* NbMoS2Se2 (space group #187), substitutional Sb on the Nb site, sublattice concentration 1/4: r²SCAN+rVV10 (remark: doubtful: it includes the strain energy of another functional's geometry) substitution energy E_sub 4.64 eV
* In4CN3 (space group #221), substitutional P on the C site, sublattice concentration 1/4: DFT (PBEsol) substitution energy E_sub -1.55 eV
* Cd3SSe2 (space group P-3m1), In substituting for Cd (next to 6 Se), 1 in 12: DFT (PBE) substitution energy E_sub -0.27 eV
* C15 YFe2 (space group #227), substitutional Zr on the Y site, sublattice concentration 1/8: DFT (PBE) substitution energy E_sub -0.60 eV
* GeSb2SeTe3, substitutional Sn on the Sb site (site 2 of 2) in a sheet, biaxial ε_∥ = +1%, doping level 1 in 8: DFT (PBEsol) substitution energy E_sub -0.16 eV
* β-Si3N4 (space group P63/m), Al substituting for Si, 1 in 12: DFT (PBEsol) (remark: doubtful: it includes the strain energy of another functional's geometry) substitution energy E_sub 1.45 eV
* InSb3Te6, substitutional As on the Te site (site 5 of 6) in a sheet, sublattice concentration 1/12: DFT-LDA (remark: doubtful: it includes the strain energy of another functional's geometry) substitution energy E_sub 0.72 eV
* W3MoS8 (space group Pmm2), Nb substituting for W (site 2 of 3), 1 in 6: PBE+D3(BJ) substitution energy E_sub -0.67 eV
* pyrite-type CuS2, substitutional Ni on the Cu site, sublattice concentration 1/8: DFT (PBE) substitution energy E_sub -0.59 eV
* GeSi2O6 (space group C2), Ga substituting for Ge, 1 in 4: MACE-MPA-0 (machine-learned potential) substitution energy E_sub 0.94 eV
* MoNbTe4 (space group #187), substitutional W on the Mo site, sublattice concentration 1/4: PET-MAD-S 1.6 (machine-learned potential) (remark: doubtful: it includes the strain energy of another functional's geometry) substitution energy E_sub 0.71 eV
* RuCo4Si10 (space group #12), substitutional Fe on the Co site (site 1 of 2), sublattice concentration 1/8: DFT-LDA (remark: doubtful: it includes the strain energy of another functional's geometry) substitution energy E_sub 0.48 eV
* Sn2SSeTe2 (space group #156), substitutional Sb on the Te site (site 2 of 2), sublattice concentration 1/8: PET-MAD-S 1.6 (machine-learned potential) (remark: doubtful: it includes the strain energy of another functional's geometry) substitution energy E_sub 0.80 eV
* GeSi2 (space group #156), substitutional Bi on the Ge site (site 1 of 4), sublattice concentration 1/12: revTPSS (remark: doubtful: it includes the strain energy of another functional's geometry) substitution energy E_sub 1.72 eV
* Ni2GeO4 (space group Fd-3m), Sb substituting for Ge, 1 in 4: BLYP (remark: doubtful: it includes the strain energy of another functional's geometry) substitution energy E_sub 1.79 eV
* NbSiC2 (space group #156), substitutional Sb on the Nb site (site 1 of 2), sublattice concentration 1/8: PET-OMat-S (machine-learned potential) substitution energy E_sub 2.93 eV
* CsCl-type CoSi (space group Pm-3m), Fe substituting for Co, 1 in 16: MACE-MPA-0 (machine-learned potential) substitution energy E_sub -0.45 eV
* GeSc2Te4, substitutional Hg on the Sc site in a sheet, sublattice concentration 1/8: MACE-MPA-0 (machine-learned potential) substitution energy E_sub 2.27 eV
* SnGe6Si3 (space group #160), substitutional Bi on the Ge site (site 3 of 6), sublattice concentration 1/18: DFT (PBE) (remark: doubtful: it relaxed to a cell whose proportions differ from the given one's by over 8%) substitution energy E_sub 1.17 eV
* HfTi3O8 (space group C222), N substituting for O (site 2 of 3), 1 in 24: DFT-LDA (remark: doubtful: it includes the strain energy of another functional's geometry) substitution energy E_sub 4.95 eV
* Ga3Al3As5Sb (space group #156), substitutional P on the As site (site 3 of 5), sublattice concentration 1/15: DFT (PBE) (remark: doubtful) substitution energy E_sub -0.08 eV
* GeSiO4 (space group #113), substitutional Sb on the Ge site, sublattice concentration 1/4: DFT-LDA (remark: doubtful) substitution energy E_sub 3.56 eV
* Mo3ReS5Se3 (space group Pm), As substituting for Se (site 2 of 3), 1 in 6: PET-OMAD-S (machine-learned potential) (remark: doubtful: it includes the strain energy of another functional's geometry) substitution energy E_sub 0.41 eV
* Sc2InAl2N5 (space group R3m), Zn substituting for Al (site 2 of 2), 1 in 8: DFT (PBE) (remark: doubtful: it includes the strain energy of another functional's geometry) substitution energy E_sub 3.74 eV
* LaRu2Si2 (space group #139), substitutional Ni on the Si site, sublattice concentration 1/10: SevenNet-0 (machine-learned potential) substitution energy E_sub 2.22 eV
* SnSi3 (space group #146), substitutional Al on the Sn site (site 3 of 3), sublattice concentration 1/6: DFT (PBE) substitution energy E_sub 0.16 eV
* GaAl3O6 (space group #146), substitutional Cl on the O site (site 1 of 2), sublattice concentration 1/24: DFT (PBEsol) substitution energy E_sub 7.30 eV
* Ga6P3Sb2As (space group #1), substitutional Cd on the Ga site (site 1 of 3), sublattice concentration 1/18: r2SCAN meta-GGA (remark: doubtful) substitution energy E_sub 1.03 eV
* Al4Se3S (space group P3m1), Ge substituting for Al (site 2 of 4), 1 in 16: MACE-MPA-0+D3(BJ) (machine-learned potential) substitution energy E_sub 0.85 eV
* Ba3SrSi8 (space group #155), substitutional Ge on the Si site (site 2 of 2), sublattice concentration 1/16: MS2 (remark: doubtful: it includes the strain energy of another functional's geometry) substitution energy E_sub -0.23 eV
* orthorhombic RuB2, substitutional Mn on the Ru site, sublattice concentration 1/8: r2SCAN meta-GGA substitution energy E_sub 0.13 eV
* Zn2C (space group Pnnm), Co substituting for Zn, 1 in 16: r2SCAN meta-GGA (remark: doubtful: it includes the strain energy of another functional's geometry) substitution energy E_sub 0.81 eV